Calculated properties

| formula | space group | system | method | result |
|---|---|---|---|---|
| MnPdTiSe4 | Cm | - | r2SCAN meta-GGA | root-mean-square displacement of Mn along one axis at 0 K 0.050 Å; root-mean-square displacement of Pd along one axis at 0 K 0.043 Å; root-mean-square displacement of Ti along one axis at 0 K 0.048 Å; root-mean-square displacement of Se along one axis at 0 K 0.044 Å |
| Cs2PdI6 | Fm-3m | - | HSE06 + SOC | intrinsic S at 300 K -450 uV/K; intrinsic S at 600 K -233 uV/K; intrinsic S at 900 K -161 uV/K |
| Sn₂TeSe₆ | C2/m | substitutional N impurity at the Se site, Wyckoff 4i, x = 0.17, y = 0, z = 0.09, growth conditions giving the defect its lowest formation energy | r²SCAN+rVV10 with HSE06 band edges | ΔHf (EF = E_VBM + Eg/2) 3.32 eV |
| Zr₂Ir₂Sn | P4/mbm | - | r2SCAN meta-GGA | magnitude of the Ir quadrupole coupling constant 305 MHz; highest Ir NQR frequency 175 MHz |
| AlGaN₂ (10-10)–ZrFe₂ interface | - | - | r2SCAN meta-GGA | interface energy 0.74 J/m2 |
| Zr₂CoZn₁₆ | R3m | - | r²SCAN + SOC | magnetic anisotropy constant K -0.0078 MJ/m³; magnetocrystalline energy -0.013 meV per magnetic atom |
| Sr₄NiFe₃O₁₂ | Im-3m | - | r2SCAN meta-GGA | Curie point Tc 705 K |
| Pbca PdSe2(001) on Cmce LaOS(201) | - | - | r²SCAN+rVV10 with HSE06 band edges | conduction band offset Ec(film) − Ec(substrate) -1.97 eV |